Calculated properties

We ran PBE0-D3(BJ)/SMD//B3LYP-D4 on wet-etch cleavage of the Si-C bond of SiF3-CH2F by HF2⁻ in water (cluster stand-in for an as-deposited or plasma-exposed low-k film) (microsolvated by 3 extra waters, 1 mol/L etchant, associative route) (remark: this method missed its lab check) and found that its largest free energy barrier at 25 °C measured from the reactants or any preceding minimum is 101.2 kJ mol⁻¹ and its log10 k (Eyring, per bond, k in s⁻¹, 25 °C, 1 M etchant) is -4.9. We ran ωB97M-V/C-PCM//B3LYP-D4 on OH⁻-mediated Sn–O bond scission in the SnO2 model cluster Sn(OH)3-OSn(OH)3 in water (3 additional explicit water molecules, 1 M etchant, hydrolysis) (remark: this method missed its lab check; the metal has fewer neighbors than in many solids, so may react far more easily than its film; the metal may hold too few waters; ωB97M-V's barriers on metals are below measured ones; forms with a further bridge, which can be much lower, were left out) and found that its largest free energy barrier at 25 °C measured from the reactants or any preceding minimum is 46.9 kJ mol⁻¹ and its log10 k (Eyring, per bond, k in s⁻¹, 25 °C, 1 M etchant) is 4.6. When Si–O bond cleavage in SiF3-OSi(OH)3 (a cluster model of SiO2) by F⁻ in aqueous solution (etchant 1 mol dm⁻³, 1 additional explicit solvent water, associative mechanism) is calculated with ωB97M-V/C-PCM//B3LYP-D4 (remark: this method missed its lab check; with so few waters the barrier may be far off), the largest free energy barrier at 25 °C measured from the reactants or any preceding minimum is 70.4 kJ mol⁻¹ and the log10 k (Eyring, per bond, k in s⁻¹, 25 °C, 1 M etchant) is 0.5. When the reaction of H3PO4 with NbO(OH)2–ONbO(OH)2 (model compound for Nb2O5) that cleaves the Nb–O linkage in aqueous solution (3 additional explicit waters, etchant concentration 1 mol L⁻¹, via initial coordination of the entering ligand to the metal, not the lowest route located) is calculated with ωB97M-V/C-PCM//B3LYP-D4 (remark: this method missed its lab check; rough, as a constrained structure stands in for a saddle; the metal has fewer neighbors than in many solids, so may react far more easily than its film; the metal may hold too few waters; ωB97M-V's barriers on metals are below measured ones; forms with a further bridge, which can be much lower, were left out), the largest free energy barrier at 25 °C measured from the reactants or any preceding minimum is 52.3 kJ mol⁻¹. When OH⁻-mediated Si–O bond scission in the SiO2 model cluster SiF3-OSi(OH)3 in water (microsolvated by 2 extra waters, 1 mol/L etchant, associative route) is calculated with ωB97M-V/C-PCM//B3LYP-D4 (remark: this method missed its lab check), the largest free energy barrier at 25 °C measured from the reactants or any preceding minimum is 76.0 kJ mol⁻¹ and the log10 k (Eyring, per bond, k in s⁻¹, 25 °C, 1 M etchant) is -0.5. When the aqueous cleavage of the Ge-Si bond of GeH2(SiH3)-SiH3 (a cluster model of SiGe) by HF2⁻ (no further explicit waters, etchant at 1 mol/L, direct path with no adduct) is calculated with r²SCAN-D4/SMD//B3LYP-D4 (remark: this method missed its lab check; with so few waters the barrier may be far off; ωB97M-V's barriers for Ge and SiGe are far above those from measured etch rates), the largest free energy barrier at 25 °C measured from the reactants or any preceding minimum is 137.7 kJ mol⁻¹ and the log10 k (Eyring, per bond, k in s⁻¹, 25 °C, 1 M etchant) is -11.3. When aqueous Si-N acid hydrolysis of Si(NH2)2(OH)-NHSiH3 (SiN cluster model) with H3O⁺ (microsolvated by 2 extra waters, 1 mol/L etchant, associative route) is calculated with LC-ωPBE-D3(BJ)/SMD//B3LYP-D4 (remark: this method missed its lab check; probably overstates the barrier, as another protonated group would leave first; ωB97M-V's Si-N barriers are far below those from measured etch rates), the largest free energy barrier at 25 °C measured from the reactants or any preceding minimum is 54.2 kJ mol⁻¹ and the log10 k (Eyring, per bond, k in s⁻¹, 25 °C, 1 M etchant) is 3.3. When the aqueous cleavage of the Si-O bond of Si(OSiH3)2(O⁻)-OSiH3 (a cluster model of SiO2 in an alkali) by water (helped by H3PO4) (microsolvated by 3 extra waters, 1 mol/L etchant, associative route) is calculated with LC-ωPBE-D3(BJ)/SMD//B3LYP-D4 (remark: this method missed its lab check), the largest free energy barrier at 25 °C measured from the reactants or any preceding minimum is 54.5 kJ mol⁻¹ and the log10 k (Eyring, per bond, k in s⁻¹, 25 °C, 1 M etchant) is 3.3.